| Formula | Symmetry | Case | Theory | Remark | Lattice contribution to the thermal conductivity at 200 K [W/m-K] | Lattice contribution to the thermal conductivity at 400 K [W/m-K] | Lattice contribution to the thermal conductivity at 600 K [W/m-K] |
|---|---|---|---|---|---|---|---|
| magnesium oxide | - | As_{Mg} defect, charge state +3, free-carrier scattering neglected, defect concentration 1 × 10²⁰ cm⁻³ | HSE06 (partly with r2SCAN force constants) + T-matrix and Boltzmann transport | the same calculation in r2SCAN missed its lab check on dopants that give free carriers; the defect's scattering is probably a little low | 59.5 | 31.2 | 20.9 |
| monoclinic HfO2 | P21/c | Ta on Hf's site, charge +1, no free-carrier scattering, 1e20 defects/cm³, averaged over directions | PBEsol (partly with r2SCAN force constants) + T-matrix and Boltzmann transport | the same calculation in r2SCAN missed its lab check on dopants that give free carriers; the defect's scattering is probably a little low; the change in the bonds probably reaches beyond the atoms calculated; the host's anharmonic force constants fit less well than usual | 21.3 | 9.38 | 6.24 |
| cubic boron arsenide | F4̄3m | F_{As} defect, q = +1, spin 1/2, with off-center relaxation of F, defects at 1×10²⁶ m⁻³, phonon-electron scattering omitted | PBEsol (partly with r2SCAN force constants) + T-matrix and Boltzmann transport | the same calculation in r2SCAN missed its lab check on dopants that give free carriers; leaves out scattering by the defect's spin or reorientation; from a small supercell, whose images affect the defect strongly | 116 | 72.6 | 58.2 |
| aluminum antimonide | - | B_{Sb} defect, charge state -2, free-carrier scattering neglected, defect concentration 1 × 10²⁰ cm⁻³ | PBEsol (partly with r2SCAN force constants) + T-matrix and Boltzmann transport | the same calculation in r2SCAN missed its lab check on dopants that give free carriers; the defect's scattering is probably a little low | 30.5 | 17.0 | 11.7 |
| germanium | - | Re_{Ge} defect, charge state -1, free-carrier scattering neglected, defect concentration 1 × 10²⁰ cm⁻³ | r2SCAN + T-matrix and Boltzmann transport | this method missed its lab check on dopants that give free carriers | 54.9 | 30.6 | 21.3 |
| wurtzite GaN | P63mc | interstitial H, charge +1, no free-carrier scattering, 1e20 defects/cm³, averaged over directions | PBEsol (partly with r2SCAN force constants) + T-matrix and Boltzmann transport | the same calculation in r2SCAN missed its lab check on dopants that give free carriers; the defect's scattering is probably a little low; rough, as an atom is too loosely held to be harmonic | 127 | 72.7 | 53.2 |
| diamond (carbon) | - | Fᵢ defect, neutral charge state, 1 unpaired electron, defect concentration 1 × 10²⁰ cm⁻³ | PBEsol (partly with r2SCAN force constants) + T-matrix and Boltzmann transport | the same calculation in r2SCAN missed its lab check; leaves out scattering by the defect's spin or reorientation; from a small supercell, whose images affect the defect strongly; rough, as an atom is too loosely held to be harmonic | 1220 | 674 | 523 |
| 4H-silicon carbide | - | Ca_{Si} defect, 4H, Si(k) site, charge state +1, 3 unpaired electrons, free-carrier scattering neglected, defect concentration 1 × 10²⁰ cm⁻³, directionally averaged | r2SCAN + T-matrix and Boltzmann transport | this method missed its lab check on dopants that give free carriers; the defect's scattering is probably a little low; leaves out scattering by the defect's spin or reorientation | 238 | 119 | 84.1 |